Calculated properties

Task: estimate the HLE17 result for LiCu3TiTe4 (P-43m).
Answer: theoretical lowest direct band-gap energy E_dir 1.421 eV

Task: estimate the HSE06+D3 result for RhAlBr6 (C2).
Answer: minimum optical phonon frequency ω_min at the Γ point (imaginary modes negative) 73.80 cm^-1

Task: estimate the HSE06 result for WMoSi2 (Imm2).
Answer: atomic volume 14.6 Å^3/atom

Q: What does r2SCAN give for Pt3Tl (Pm-3m)?
A: The E_f is -0.05 eV atom⁻¹.

Q: What does HSE06 give for LuMgNO (P4/mmm)?
A: The theoretical lowest direct band-gap energy E_dir is 2.113 eV and the hole effective mass (harmonic mean over directions) is 0.318 m0.

Task: estimate the PBEsol result for Sr4Mg2BiAsSb2 (Pm).
Answer: avg. 1NN shell distance (Sr site) 3.524 Å

Task: estimate the PET-OMat-S (machine-learned potential) result for AgAuGa2Se4 (I-4) (remark: without LO-TO splitting).
Answer: ω_max(Γ) 222 cm^-1

Q: What does r2SCAN give for Hf2In2N (R-3m) (at 12 GPa)?
A: The unit-cell parameter a is 3.152 Å, the length of lattice vector c is 29.91 Å, the ρ is 11.63 g/cm3, the average nearest-neighbor distance is 2.416 Å, the minimum distance from N to its nearest neighbors is 2.207 Å and the longest N–neighbour distance in the first coordination sphere is 2.207 Å.